{"formula": "ZrTi3Li4", "sg": "#107", "xc": "PW91", "density of states within about 0.4 eV of the Fermi energy [states/eV per atom]": 0.789, "G_Hill [GPa]": 17.39, "E_VRH [GPa]": 44.73, "highest Γ-point phonon frequency of the simulation cell [cm-1]": 377.5, "mixing enthalpy with respect to P4/nmm ZrLi and P4/nmm TiLi [meV/atom]": 14.48, "polycrystalline Poisson's ratio ν (Hill average)": 0.286}